We ran r2SCAN on a Ga atom (bonded to 5 O and 1 H; to 6 O without the defect; 1.99 Å from the defect) at an O vacancy holding one H (charge +1; as H on metal; the missing O was bonded to 3 Ga; nearest metals Ga at 1.8 Å, Ga at 2.0 Å, Ga at 2.1 Å, Ga at 2.8 Å and Ga at 3.4 Å) in amorphous multicomponent oxide with In, Ga and Zn cations in a mole ratio of 1:4:1 (remark: not checked against measurements; a learned potential made the glass; without the cell's charged background, about 0.2 eV higher per unit of positive charge; with the core hole its sign may differ) and found that its initial-state Ga 1s core-level binding energy shift relative to the Ga average in the defect-free film is 0.17 eV and its initial-state Ga 1s core-level binding energy shift relative to the same atom in the defect-free structure is 0.51 eV. When an antiparallel bilayer of PtSe2 on ZrS2 midway between AbC AcB and AbC BaC stacking (stacking written from the bottom layer up, anion sites capitalized, lattice mismatch fully accommodated by strain) is calculated with r2SCAN+rVV10 (remark: not checked against measurements), the energy difference relative to the AbC AcB stacking configuration is 21.46 meV per unit cell, the interlayer gap Δz between the interfacial atomic planes is 3.192 Å and the change in electrostatic potential from the bottom vacuum to the top vacuum is 12.6 mV. When a single Cu adatom on a pseudomorphic Pd monolayer on Cu(111) is calculated with transition-state theory on r2SCAN+rVV10 (remark: not checked against measurements; the adatom is metastable, as it's lower once it enters or rearranges the surface; a lower route may have been missed; the adatom is partly embedded, or the surface buckles under it; the added element's arrangement is assumed; the prefactor is assumed, and may be tenfold off), the rate constant k_hop(25 °C) per path, easiest direction is 5.5e+08 s⁻¹, the rate constant k_hop(100 °C) per path, easiest direction is 4.5e+09 s⁻¹, the rate constant k_hop(250 °C) per path, easiest direction is 5.3e+10 s⁻¹ and the rate constant k_hop(400 °C) per path, easiest direction is 2.2e+11 s⁻¹. When the gas-phase dissociation TeOF3 → TeF3 + O is calculated with CCSD(T)//ωB97X-D3(BJ) (remark: not checked against measurements), the energy required to break the bond at T = 0 K is 2.99 eV. We ran PBEsol on W-site Os impurity at the screw dislocation (b = 1/2⟨111⟩) in cubic W (Im3̄m, #229) (b = 1/2⟨111⟩, ξ ∥ ⟨111⟩, defect repeated periodically every 8.2 Å along the line) and found that its nearest-neighbor distance of Os at the dislocation core is 2.65 Å, its net charge of Os at the dislocation core from Löwdin population analysis is 0.22 e, its distance of the lowest-energy site from the dislocation core centre is 1.5 Å and its percentage excess in Voronoi volume at its preferred site in the pristine core is 3.4 %. When a Ga atom (bonded to 4 O; 2.86 Å from the defect) at an O vacancy (charge 0; the missing O was bonded to 1 In and 2 Ga; nearest metals Ga at 1.4 Å, In at 1.7 Å, Ga at 2.9 Å, Zn at 3.3 Å and Ga at 3.4 Å) in amorphous In-Ga-Zn oxide (In:Ga:Zn = 1:2:1) is calculated with HSE06 on r2SCAN geometries (remark: such values missed their lab check; a learned potential made the glass), the C_Q(⁷¹Ga) is 25.2 MHz. We ran DD-PBE0 on r2SCAN geometries on interstitial Ru in amorphous SiBCN containing 8% H (charge state q = +3, electron chemical potential at midgap, average over the cells' most stable sites) (remark: not checked against measurements; the glass is a bond-switching model; the guest binds to a flaw of the glass in some cells; the glass settled further in some cells; charge or spin leaves the guest in some cells) and found that its solution energy referenced to the isolated Ru atom is -2.28 eV. When trimethylgallium adsorbed on amorphous SiO₂ with 4.1 OH/nm² (surface cell area 1.45 nm²) is calculated with transition-state theory on r2SCAN+rVV10 (remark: not checked against measurements; one patch of a glass that a learned potential made; the slab has a lower form), the Arrhenius activation energy Ea,des for desorption of the intact molecule, T = 250 °C is 0.68 eV, the log10 of the desorption prefactor of the molecularly adsorbed species in s⁻¹ at 250 °C is 17.9, the log10[k_des,mol (s⁻¹)] at 150 °C is 9.7, the log10[k_des,mol (s⁻¹)] at 250 °C is 11.3, the log10[k_des,mol (s⁻¹)] at 350 °C is 12.3 and the log10[k_des,mol (s⁻¹)] at 450 °C is 13.1. We ran PW6B95-D3(BJ)//ωB97X-D3(BJ) on the gas-phase addition MoO2(acac)2 + H2 → Mo(acac)2(OH)2 (acac: acetylacetonate) (remark: not checked against measurements) and found that its activation enthalpy at 298 K relative to the separated reactants on the singlet surface is 176.1 kJ mol⁻¹. When a substitutional In impurity at the Ga site (InGa) in alpha-Ga₂O₃ (R3̄c, #167) (chemical potentials referenced to the elemental phases) is calculated with HSE06 (remark: not checked against measurements), the formation energy ΔEf with the Fermi level at the center of the bandgap is 1.32 eV, the lowest-formation-energy charge state at midgap is 0.00 e and the defect formation energy at the valence band maximum (q = 0) is 1.32 eV. When gaseous VCl3(NMe2) (name: trichloro(dimethylamido)vanadium) is calculated with B2GP-PLYP-D3(BJ)//ωB97X-D3(BJ) (remark: not checked against measurements; the double hybrid and the other functionals disagree; spin-contaminated), the adiabatic ionization potential is 6.67 eV. When the C-on-Si substitutional center near the interface of SiO₂ with the polar basal planes of 4H-SiC (SiO₂ on Si-face 4H-SiC(0001), interface 1, 5.8 Å deep in the 4H-SiC, site with 4 C neighbours) is calculated with TASK (remark: one site in one model; shallow levels aren't counted), the charge state stable throughout the bandgap of 4H-SiC is 0.00 e.